Q: What does r2SCAN+rVV10 give for orthorhombic SiAs<sub>2</sub>?
A: The elastic tensor component C<sub>11</sub> is 29.6 GPa, the elastic tensor component C<sub>12</sub> is 10.3 GPa, the elastic tensor component C<sub>13</sub> is 19.3 GPa, the elastic tensor component C<sub>22</sub> is 33.2 GPa, the elastic tensor component C<sub>23</sub> is 12.3 GPa and the elastic tensor component C<sub>33</sub> is 143 GPa.

Q: What does DFT-r2SCAN give for Tm15S22 [C2/m]?
A: The elastic tensor component C<sub>44</sub> is 32.0 GPa, the elastic tensor component C<sub>55</sub> is 30.0 GPa, the elastic tensor component C<sub>66</sub> is 34.9 GPa, the elastic tensor component C<sub>15</sub> is 1.1 GPa, the elastic tensor component C<sub>25</sub> is 1.0 GPa and the elastic tensor component C<sub>35</sub> is -1.4 GPa.

Task: estimate the DFT-r2SCAN result for Y<sub>3</sub>Mg<sub>3</sub>Rh<sub>2</sub>Cu [P-62m].
Answer: elastic tensor component C<sub>11</sub> 109 GPa, elastic tensor component C<sub>12</sub> 57.5 GPa, elastic tensor component C<sub>13</sub> 65.8 GPa, elastic tensor component C<sub>33</sub> 106 GPa and elastic tensor component C<sub>44</sub> 39.3 GPa

Task: estimate the DFT-r2SCAN result for Ba<sub>2</sub>PtSi<sub>3</sub> [Pmm2].
Answer: elastic tensor component C<sub>11</sub> 110 GPa, elastic tensor component C<sub>12</sub> 36.8 GPa, elastic tensor component C<sub>13</sub> 55.9 GPa, elastic tensor component C<sub>22</sub> 109 GPa, elastic tensor component C<sub>23</sub> 26.8 GPa and elastic tensor component C<sub>33</sub> 145 GPa

Q: What does DFT-r2SCAN give for CaRu2GeN [Cmcm]?
A: The elastic tensor component C<sub>44</sub> is 61.5 GPa, the elastic tensor component C<sub>55</sub> is 73.2 GPa and the elastic tensor component C<sub>66</sub> is 65.8 GPa.

Q: What does DFT-r2SCAN give for Sr3LaPt2 [C2/m]?
A: The elastic tensor component C<sub>44</sub> is 8.9 GPa, the elastic tensor component C<sub>55</sub> is 11.0 GPa, the elastic tensor component C<sub>66</sub> is 21.6 GPa, the elastic tensor component C<sub>15</sub> is 2.7 GPa, the elastic tensor component C<sub>25</sub> is 0.7 GPa and the elastic tensor component C<sub>35</sub> is 6.6 GPa.

Q: What does DFT-r2SCAN give for LaPdPtGa [P-6m2]?
A: The elastic tensor component C<sub>11</sub> is 173 GPa, the elastic tensor component C<sub>12</sub> is 97.1 GPa, the elastic tensor component C<sub>13</sub> is 71.2 GPa, the elastic tensor component C<sub>33</sub> is 125 GPa and the elastic tensor component C<sub>44</sub> is 29.2 GPa.

Q: What does DFT-r2SCAN give for Ba3TeO6 [R-3]?
A: The elastic tensor component C<sub>11</sub> is 145 GPa, the elastic tensor component C<sub>12</sub> is 83.2 GPa, the elastic tensor component C<sub>13</sub> is 69.6 GPa, the elastic tensor component C<sub>33</sub> is 139 GPa, the elastic tensor component C<sub>44</sub> is 28.2 GPa and the elastic tensor component C<sub>14</sub> is -22.6 GPa.

Task: estimate the DFT-r2SCAN result for Zr<sub>2</sub>NbCo<sub>2</sub> [Immm].
Answer: elastic tensor component C<sub>11</sub> 224 GPa, elastic tensor component C<sub>12</sub> 155 GPa, elastic tensor component C<sub>13</sub> 122 GPa, elastic tensor component C<sub>22</sub> 240 GPa, elastic tensor component C<sub>23</sub> 105 GPa and elastic tensor component C<sub>33</sub> 223 GPa

Task: estimate the DFT-r2SCAN result for Eu<sub>5</sub>(BO<sub>3</sub>)<sub>3</sub>Cl [C222<sub>1</sub>].
Answer: elastic tensor component C<sub>44</sub> 26.0 GPa, elastic tensor component C<sub>55</sub> 13.4 GPa and elastic tensor component C<sub>66</sub> 29.3 GPa

Task: estimate the r2SCAN+U result for Ni<sub>5</sub>HfO<sub>4</sub>(BO<sub>3</sub>)<sub>2</sub> [Pnma].
Answer: elastic tensor component C<sub>44</sub> 49.1 GPa, elastic tensor component C<sub>55</sub> 110 GPa and elastic tensor component C<sub>66</sub> 67.6 GPa

Q: What does DFT-r2SCAN give for In4Sn [C2/m] (remark: elastically unstable)?
A: The elastic tensor component C<sub>46</sub> is -5.3 GPa.

Q: What does DFT-r2SCAN give for Y<sub>7</sub>Fe<sub>2</sub>Te<sub>2</sub> [Imm2]?
A: The elastic tensor component C<sub>44</sub> is 35.0 GPa, the elastic tensor component C<sub>55</sub> is 38.6 GPa and the elastic tensor component C<sub>66</sub> is 43.8 GPa.

Q: What does DFT-r2SCAN give for Mn<sub>3</sub>Fe<sub>2</sub>Ge<sub>3</sub> [P6<sub>3</sub>/mcm]?
A: The elastic tensor component C<sub>11</sub> is 187 GPa, the elastic tensor component C<sub>12</sub> is 129 GPa, the elastic tensor component C<sub>13</sub> is 28.4 GPa, the elastic tensor component C<sub>33</sub> is 267 GPa and the elastic tensor component C<sub>44</sub> is 47.4 GPa.

Task: estimate the DFT-r2SCAN result for KB6 [Pm-3m].
Answer: elastic tensor component C<sub>11</sub> 363 GPa, elastic tensor component C<sub>12</sub> 27.1 GPa and elastic tensor component C<sub>44</sub> 86.4 GPa

Q: What does DFT-r2SCAN give for ScZr<sub>12</sub>Zn<sub>3</sub> [P4/mmm]?
A: The elastic tensor component C<sub>11</sub> is 134 GPa, the elastic tensor component C<sub>12</sub> is 73.4 GPa, the elastic tensor component C<sub>13</sub> is 70.0 GPa, the elastic tensor component C<sub>33</sub> is 134 GPa, the elastic tensor component C<sub>44</sub> is 54.6 GPa and the elastic tensor component C<sub>66</sub> is 57.8 GPa.